Calculated properties

[DFT (PBEsol)] Ca2Ni3CuSnSi (P3m1): bulk modulus = 71 GPa
[SevenNet-l3i5 (machine-learned potential)] Ag3HgSe2 (R32) (remark: doubtful: it relaxed to a cell whose proportions differ from the given one's by over 8%): bulk modulus = 48 GPa
[SevenNet-l3i5 (machine-learned potential)] CdHg4Se2Te3 (I-4m2): bulk modulus = 37 GPa
[DFT (PBEsol)] Ta2RuGe2 (P4/mbm): bulk modulus = 212 GPa
[DFT (PBEsol)] Co2Pd3Ni3 (Pmmm): bulk modulus = 215 GPa
[DFT (LDA)] CsCdCl2Br (P4/mmm): bulk modulus = 41 GPa
[hybrid DFT (HSE06)] ordered TaGa0.75Al0.25 (Pmm2): bulk modulus = 180 GPa
[DFT (r2SCAN)] AlPTe2Se2 (P1): bulk modulus = 18 GPa
[DFT (r2SCAN)] Mg4PdZn2 (R-3m): bulk modulus = 57 GPa
[DFT (LDA)] IrAu3 (Pm-3m): bulk modulus = 244 GPa
[PET-OMat-S (machine-learned potential)] IrAgPtNiAl4 (Pmmm): bulk modulus = 156 GPa
[DFT (PBEsol)] SrCa2N2 (P-3m1): bulk modulus = 69 GPa
[DFT (PBEsol)] MgCdSe2 (Amm2): bulk modulus = 25 GPa
[MEAM (force field)] Pt5Ni7 (Pmmm): bulk modulus = 223 GPa
[PET-OMat-S (machine-learned potential)] ZnInGaSe2Te2 (C2): bulk modulus = 29 GPa
[DFT (PBEsol)] InB4PSb4 (I-4): bulk modulus = 95 GPa
[DFT (PBEsol)] WCu2Al (P4/mmm): bulk modulus = 191 GPa
[hybrid DFT (HSE06)] BaCuGa2 (Cmcm): bulk modulus = 47 GPa
[rVV10] MoReS4 (Pmmn): bulk modulus = 51 GPa
[DFT (r2SCAN)] Lu3ZrAs4 (Cmmm), on the lattice of Y3ZrAs4: bulk modulus = 76 GPa
[DFT (PBEsol)] Os3Pd4 (C2/m), on the lattice of Fe3Pd4: bulk modulus = 376 GPa
[SevenNet-0 (machine-learned potential)] Cd5HgS4Se2 (P3m1): bulk modulus = 48 GPa
[SevenNet-l3i5 (machine-learned potential)] bismuth nickelate (Pm-3m): bulk modulus = 176 GPa
[hybrid DFT (HSE06)] CaPbHgO2Cl2 (Cm): bulk modulus = 44 GPa